First-principles data

Task: estimate the LAK result for ScSbSeTe2 in R3m (remark: doubtful: it includes the strain energy of another functional's geometry).
Answer: E_f -0.65 eV per atom